{"compound": "SiO2(0001) (α-quartz, 9.7 geminal silanols/nm²)", "system": "C atom (in C12H33N4Zr; bonded to 2 H, N and C; C-N 1.45 Å, C-C 1.53 Å; one of 3 alike) of reacted Zr(NEtMe)4 (turned into C12H33N4Zr (with H from the slab, on O)), adsorbed at a surface density of 0.70 × 10¹⁴ per cm²", "method": "r²SCAN ΔSCF on r²SCAN+rVV10 geometries", "remark": "its lab check passed, but had no case like this; other products may be lower", "core-level C 1s binding energy (from the vacuum level of the adsorbate-free surface, calibrated to one measured line) [eV]": 290.69}
{"compound": "Ru(0001)-(2×2) with 0.25 ML of O in hcp sites", "system": "C atom (bonded to 2 H and O, and to Ru of the surface) of intact adsorbed HCHO, adsorbed at a surface density of 0.99 × 10¹⁴ per cm²", "method": "RPBE ΔSCF on r²SCAN+rVV10 geometries", "core-level C 1s binding energy (from the Fermi level, calibrated to one measured line) [eV]": 284.08}
{"compound": "bare monoclinic-phase HfO2 (-111) substrate", "system": "C atom (bonded to 4 F) of intact adsorbed CF4, adsorbed at a surface density of 0.76 × 10¹⁴ per cm²", "method": "PBEsol ΔSCF on r²SCAN+rVV10 geometries", "remark": "its lab check passed, but had no case like this; less sure, as electrons probably drifted into a level that the hole pulls down", "core-level C 1s binding energy (from the vacuum level of the adsorbate-free surface, calibrated to one measured line) [eV]": 300.89}
{"compound": "(110) surface of molybdenum with a 2×1 superstructure of oxygen in threefold hollows at half-monolayer coverage", "system": "C atom (bonded to 3 H and Si; one of 3 alike) of intact adsorbed SiHMe3, adsorbed at a surface density of 0.89 × 10¹⁴ per cm²", "method": "PBEsol ΔSCF on r²SCAN+rVV10 geometries", "remark": "its lab check passed, but had no case like this; at best metastable, as a reacted form is lower; the hole is probably overscreened in this small cell", "core-level C 1s binding energy (from the Fermi level, calibrated to one measured line) [eV]": 284.22}